| Crystal | Case | Theory | Hf-I internuclear distance for the bond broken in going from reactants to products [Å] | Mayer bond order (MBO) of the Hf–I bond cleaved during the reaction | Si-C internuclear distance for the bond broken in going from reactants to products [Å] | Mayer bond order (MBO) of the Si–C bond cleaved during the reaction | Hafnium–carbon distance for the bond that the reaction forms [Å] | Hf-C MBO (bond formed on reaction) |
|---|---|---|---|---|---|---|---|---|
| entrance-channel complex of the gas-phase HfI₄ + Si(CH₃)(OSiH₃)₃ → Hf(CH₃)I₃ + SiI(OSiH₃)₃ reaction | singlet; second reactant: a molecular model of a methyl; surface modeled: a low-k organosilicate | ωB97X-D3(BJ) | 2.73 | 1.12 | 1.85 | 1.14 | 3.15 | 0.15 |